Calculated properties

formula	symmetry	functional	lowest optical phonon at the zone centre (negative if imaginary) [cm⁻¹]	resistivity from phonons at 300 K (in the basal plane) [μΩ cm]	resistivity from phonons at 300 K (along c) [μΩ cm]	electron-phonon coupling constant λ	electrons' mean free path at 300 K [nm]
Zr$_2$BTe	#166	DFT (PBEsol)	132.1	20.65	152.3	0.401	6.297